DFT results

intermetallic Ca₂Mg₃Ga in R3̄m by r2SCAN meta-GGA (remark: metallic, and in good metals electrons carry most of the heat) → bulk-to-shear modulus ratio 1.48, longitudinal speed of sound 5.33 km s⁻¹, shear wave velocity 3.18 km s⁻¹, average elastic wave velocity vm 3.52 km s⁻¹, Debye temperature 355 K, glass limit of κ_lat 0.75 W/(m K)
intermetallic MgZn₂Al in P4/mmm by r2SCAN meta-GGA → ρλ figure of merit along the worst transport axis 8.30 ×10⁻¹⁶ Ω m²
zirconium osmium phosphide ZrOsP in Pnma by r2SCAN meta-GGA → imaginary part of the dielectric constant due to interband transitions at 0.5 eV 21, imaginary part of the dielectric constant due to interband transitions at 0.75 eV 21, imaginary part of the dielectric constant due to interband transitions at 1 eV 10, imaginary part of the dielectric constant due to interband transitions at 1.25 eV 14, imaginary part of the dielectric constant due to interband transitions at 1.5 eV 23, imaginary part of the dielectric constant due to interband transitions at 2 eV 23
intermetallic ZrTi₅Zn₄ in P4/mmm by r2SCAN meta-GGA → bare intraband plasma frequency ħω_p 2.42 eV, minimum unscreened plasma energy over polarizations 1.00 eV, lowest plasmon excitation energy 15.52 eV, Q_LSP (−ε′/ε″) at 633 nm 0.08, solar absorptance of an opaque sample 43 %, VLT (10 nm film) 22 %
lanthanum palladium silicide La₃Pd₄Si₂ in C2/m by r2SCAN meta-GGA → ρλ figure of merit along the worst transport axis 46.8 ×10⁻¹⁶ Ω m²
intermetallic Mn₃NiPt₄ in I4/mmm by r2SCAN meta-GGA → closest Mn–Pt contact distance 2.68 angstrom, closest Ni–Pt contact distance 2.68 angstrom
Yb7Co4InGe12 in P4/m by r2SCAN meta-GGA → ytterbium 5d density of states at the Fermi energy per eV per ytterbium atom 0.38, ytterbium 4f density of states at the Fermi energy per eV per ytterbium atom 1.11, cobalt 3d density of states at the Fermi energy per eV per cobalt atom 0.99, indium 5s density of states at the Fermi energy per eV per indium atom 0.022, indium 5p density of states at the Fermi energy per eV per indium atom 0.22, germanium 4s density of states at the Fermi energy per eV per germanium atom 0.032
Pd6AuAl in P4/mmm by r2SCAN meta-GGA → volume per atom 15.0 Å^3/atom
gold scandium sulfide AuScS₂ in P2/c by r²SCAN shifted to the HSE06 gap → long-wavelength index of refraction 2.69, ε∞ 7.26, 589 nm refractive index 2.98, birefringence in the long-wavelength limit 0.251, optical anisotropy Δn (589 nm) 0.331, threshold energy for direct absorption of 1 per micrometer 2.53 eV
Ti6Ru7Al16 in Fm-3m by r2SCAN meta-GGA (remark: metallic, and in good metals electrons carry most of the heat) → bulk-to-shear modulus ratio 1.86, longitudinal speed of sound 6.98 km s⁻¹, shear wave velocity 3.90 km s⁻¹, average elastic wave velocity vm 4.34 km s⁻¹, Debye temperature 522 K, glass limit of κ_lat 1.3 W/(m K)
manganese gold oxide MnAuO₃ in P2₁/m by r²SCAN+U → formation enthalpy -1.11 eV per atom
ZnCm₆Si₂S₁₄ in P3 by r2SCAN meta-GGA → electron effective mass in the ab plane 1.7 m₀, conduction-band effective mass along c 1.1 m₀
intermetallic Ti₃Rh₂Au₃ in P6̄2m by r2SCAN meta-GGA → imaginary part of the dielectric constant due to interband transitions at 3 eV 17, imaginary part of the dielectric constant due to interband transitions at 5 eV 9.4
intermetallic Pd₆AuBi in P4/mmm by r2SCAN meta-GGA → mean imaginary part of the interband dielectric function from 800 to 2500 nm 52
intermetallic La₂Ag₃Ga₄Al in P4̄m2 by r2SCAN meta-GGA → hyperbolic bandwidth 0.00 eV, mean imaginary part of the interband dielectric function from 800 to 2500 nm 30
zinc aluminum chromium selenide Zn₃Al₂Cr₁₂Se₂₄ in I4̄m2 by r²SCAN shifted to the HSE06 gap → n⊥c (λ = 589 nm) 3.71, real part of the refractive index for E ∥ c at 589 nm 3.63
intermetallic NbPd₁₄In in P4/mmm by r2SCAN meta-GGA → imaginary part of the dielectric constant due to interband transitions at 0.5 eV 86, imaginary part of the dielectric constant due to interband transitions at 0.75 eV 64, imaginary part of the dielectric constant due to interband transitions at 1 eV 47, imaginary part of the dielectric constant due to interband transitions at 1.25 eV 45, imaginary part of the dielectric constant due to interband transitions at 1.5 eV 46, imaginary part of the dielectric constant due to interband transitions at 2 eV 25
intermetallic CoRh₄Pt₅ in Pmmm by r2SCAN meta-GGA → Co-projected spin moment magnitude from a calculation with spin-orbit coupling 2.26 Bohr magnetons
C₂₀H₂₀Cl₂MnN₄O₂ in P1̄ by r²SCAN+rVV10 → bulk-to-shear modulus ratio 2.86, longitudinal speed of sound 3.82 km s⁻¹, shear wave velocity 1.86 km s⁻¹, average elastic wave velocity vm 2.09 km s⁻¹, Debye temperature 292 K, glass limit of κ_lat 0.92 W/(m K)
nickel manganese selenide NiMnSe₄ in P2/m by r²SCAN+rVV10 → closest Ni–Se contact distance 2.39 angstrom, closest Mn–Se contact distance 2.45 angstrom
Au2Ga in Cmc21 by r2SCAN meta-GGA → R(450 nm) 74 %, R(550 nm) 77 %, R(633 nm) 75 %, R(650 nm) 75 %
magnesium cadmium chloride MgCd₃Cl₈ in R3̄m by r²SCAN+rVV10 → electron effective mass m* 0.41 m₀
manganese cobalt germanide MnCo₅Ge₃ in P6₃/mcm by r2SCAN meta-GGA → closest Co–Ge contact distance 2.32 angstrom, dNN(Co–Co) 2.52 angstrom, dNN(Mn–Mn) 2.52 angstrom
intermetallic CaLaMg in P4/nmm by r2SCAN meta-GGA → lightness in the CIE L*a*b* color space 85, CIELAB a* 0.00, CIELAB b* 7, CIE 1976 a,b chroma 7
iridium germanide IrGe₂ in I4/mcm by r2SCAN meta-GGA → mean atoms-in-molecules (AIM) basin volume for Ir 18.5 Å3, mean atoms-in-molecules (AIM) basin volume for Ge 14.6 Å3
erbium rhodium germanide ErRhGe in Pnma by r2SCAN meta-GGA → bulk modulus B 134 GPa
intermetallic AgZnIn₂ in Amm2 by r2SCAN meta-GGA → stiffness matrix element C44 17.0 GPa, stiffness matrix element C55 30.4 GPa, stiffness matrix element C66 26.0 GPa
lanthanum magnesium antimonide La₂MgSb₂ in P4/mbm by r²SCAN+rVV10 → imaginary part of the dielectric constant due to interband transitions at 3 eV 16, imaginary part of the dielectric constant due to interband transitions at 5 eV 8.9
intermetallic Sc₃Al₅ in Pnma by r2SCAN meta-GGA → formation enthalpy -0.47 eV per atom
yttrium silver arsenide YAgAs₂ in I4/mmm by r2SCAN meta-GGA → plasma energy ħω_p 5.11 eV, rms electron group velocity at EF 10.6 ×10⁵ m/s, bulk resistivity × electron mean free path 22.7 ×10⁻¹⁶ Ω m², smallest intraband plasma frequency 1.11 eV, maximum plasma frequency 6.21 eV, ρ0λ along the best axis 15.6 ×10⁻¹⁶ Ω m²
intermetallic MnCoNi₂ in P4/mmm by r2SCAN meta-GGA → bulk modulus B 174 GPa
intermetallic Sr₃Ga₄Al₂ in C2/m by r2SCAN meta-GGA → ρλ figure of merit along the worst transport axis 53.6 ×10⁻¹⁶ Ω m²